With r²SCAN shifted to the HSE06 gap, we obtain for monoclinic lanthanum tantalum oxynitride (space group P21/c) an index of refraction along a at a wavelength of 589 nm of 2.85, a refractive index for 589 nm light polarised parallel to the b-axis of 3.02 and an index of refraction for c-polarized light (589 nm) of 3.30.
Calculations on BiNiNbO5 (space group P-1) with r²SCAN+U shifted to the HSE06 gap yield a refractive index at 589 nm in a direction 35° from the b axis of 2.16, a refractive index n for 589 nm light polarised at 49° to the c axis of 2.17 and an index of refraction at 37° to the a-axis for a wavelength of 589 nm of 2.22.
Calculations on hexagonal Cl3H2Sc (space group P63/mmc) with r²SCAN+rVV10 shifted to the HSE06 gap yield a real part of the refractive index at 589 nm with the electric field perpendicular to c of 1.70 and an index of refraction for c-polarized light (589 nm) of 1.82.
Calculations on orthorhombic Cl4CsHTl2 (space group Fmm2) with r²SCAN shifted to the HSE06 gap + spin-orbit coupling yield an index of refraction along a at a wavelength of 589 nm of 2.19, a refractive index for 589 nm light polarised parallel to the b-axis of 1.90 and an index of refraction for c-polarized light (589 nm) of 2.02.
With r²SCAN shifted to the HSE06 gap, we obtain for monoclinic Cu2PdF6 (copper palladium fluoride) (space group C2/c) a refractive index n for 589 nm light polarised at 19° to the c axis of 1.70, a refractive index for 589 nm light polarised parallel to the b-axis of 1.93 and an index of refraction at 31° to the a-axis for a wavelength of 589 nm of 2.04.
Calculations on orthorhombic NiPdPt2O6 (nickel palladium platinum oxide) (space group Cmmm) with r²SCAN+U shifted to the HSE06 gap yield an index of refraction along a at a wavelength of 589 nm of 2.94, a refractive index for 589 nm light polarised parallel to the b-axis of 3.01 and an index of refraction for c-polarized light (589 nm) of 3.23.
Calculations on monoclinic FO4OsRb (space group C2/m) with r²SCAN shifted to the HSE06 gap yield an index of refraction at 8° to the a-axis for a wavelength of 589 nm of 1.76, a refractive index for 589 nm light polarised parallel to the b-axis of 1.77 and a refractive index approximately perpendicular to (001) at a wavelength of 589 nm of 1.78.
Calculations on NaMnBrCl2 (space group Cmcm) with r²SCAN+U shifted to the HSE06 gap yield an index of refraction along a at a wavelength of 589 nm of 1.82, a refractive index for 589 nm light polarised parallel to the b-axis of 1.81 and an index of refraction for c-polarized light (589 nm) of 1.85.